aqueous acid–base equilibrium [TiF3(OH)(H2O)2] ⇌ [TiF3(OH)2]⁻ + H⁺ + H2O
functional: ωB97M-V/C-PCM//B3LYP-D4 with no outer waters and a literature proton hydration energy
remark: the same calculation in ωB97M-V/SMD missed its lab check
pKa at 25 °C: 2.9

solid NiCl2 [R-3m], etch reaction NiCl2(s) + CH3SH(g) → NiCl(SCH3)(g) + HCl(g)
functional: HSE06-D3(BJ)//r2SCAN+rVV10
remark: only r2SCAN+rVV10 has a lab check's verdict
overall reaction energy per atom removed: 2.96 eV

fluorinated bixbyite In2O3(111), with 3.4 F per nm², reaction In(CH3)* + F* + Al(CH3)3(g) → In(CH3)2* + AlF(CH3)2(g) at a top In atom (originally bonded to 3 O and 3 F), 1.78 nm² cell
functional: r2SCAN+rVV10
remark: not checked against measurements; a state may be metastable
reaction energy of the ligand's uptake: 1.22 eV

Si(111), with one H on each top Si atom, then modified (added HCl: 3.5 per nm²), recoil ejection of SiCl3 from the surface, kick along the outward normal to the group SiCl3 as a whole, which has 1 Si-Si bond to the surface and whose Si lies 1.10 Å below the highest atom, 1.15 nm² cell at 0 K
functional: r2SCAN molecular dynamics
remark: not checked against measurements
outward kinetic energy left to the SiCl3 once it has escaped (estimated after a recoil of 3.779 eV): 0.00 eV
outward kinetic energy left to the SiCl3 once it has escaped (estimated after a recoil of 3.987 eV): 0.13 eV
outward kinetic energy left to the SiCl3 once it has escaped (estimated after a recoil of 4.206 eV): 0.30 eV